Fr₂Na₃H₅ in C2/m by r²SCAN → electron DOS mass mde 0.91 m0, Nc at room temperature 2.2e+19 cm^-3, energy separation to the next conduction band 0.37 eV, mh 3.3 m0, density of states effective mass of holes 6.3 m0, effective density of states in the valence band at room temperature 4e+20 cm^-3
LiNiGeO₄ in Imma by r2SCAN+U → electron DOS mass mde 3.2 m0, Nc at room temperature 1.4e+20 cm^-3, E(next same-spin CB) − E(lowest CB) 0.00 eV, energy offset to the CBM of the other spin channel 1.56 eV, mh 2.1 m0, density of states effective mass of holes 1.5 m0